DFT results

Compound, Space group, Case, Method, Remark, Result
CaZnFe2Ti4O12, Immm, "double counting: following, bands: pbesol, kelvin: 600, wavelength: 633", PBEsol+DMFT at 600 K with no U on the anions, -, energy gap of the paramagnetic state in the DFT+DMFT calculation of optical properties 0.4 eV; 633 nm optical reflectivity within DMFT 24 %; DMFT absorption coefficient at 633 nm 7.7 per μm; optical absorption edge of the insulator at α = 5 μm⁻¹ from dynamical mean-field theory 1.4 eV; solar-weighted absorptance of the 200-nm-thick insulator film from dynamical mean-field theory 64 %
α-MnMoO₄, -, "double counting: following, bands: pbesol, kelvin: 600, wavelength: 633", PBEsol+DMFT at 600 K with no U on the anions, -, energy gap of the paramagnetic state in the DFT+DMFT calculation of optical properties 2.7 eV; 633 nm optical reflectivity within DMFT 15 %; DMFT absorption coefficient at 633 nm 0.0 per μm; optical absorption edge of the insulator at α = 5 μm⁻¹ from dynamical mean-field theory 2.9 eV; solar-weighted absorptance of the 200-nm-thick insulator film from dynamical mean-field theory 8 %
Mn2CrSbO6, R3, "double counting: following, bands: pbesol, kelvin: 600, wavelength: 633", PBEsol+DMFT at 600 K with no U on the anions, -, energy gap of the paramagnetic state in the DFT+DMFT calculation of optical properties 1.5 eV; 633 nm optical reflectivity within DMFT 16 %; DMFT absorption coefficient at 633 nm 0.7 per μm; optical absorption edge of the insulator at α = 5 μm⁻¹ from dynamical mean-field theory 2.5 eV; solar-weighted absorptance of the 200-nm-thick insulator film from dynamical mean-field theory 22 %
monoclinic Bi₅Fe₂O₁₂, C2/m, "double counting: following, bands: pbesol, kelvin: 600, wavelength: 633", PBEsol+DMFT at 600 K with no U on the anions, "as a metal, which may be false", energy gap of the paramagnetic state in the DFT+DMFT calculation of optical properties 0.0 eV; 633 nm optical reflectivity within DMFT 23 %; DMFT absorption coefficient at 633 nm 14.4 per μm; DMFT optical spectral weight below 0.5 eV relative to band theory 34 %; solar absorptance αs of the smooth metallic surface (DMFT) 76 %; daylight transmittance of a 10 nm film of the metal from dynamical mean-field theory 68 %